At the r2SCAN, harmonic level, Cu2Te3 [Pmma] (element: Cu) shows a one-dimensional root-mean-square displacement of copper at 298 K from r2SCAN of 0.148 angstrom.
According to r2SCAN, harmonic, Sr2CuO2Cl [R-3m] (element: Cu) has a one-dimensional root-mean-square displacement of copper at 298 K from r2SCAN of 0.113 angstrom.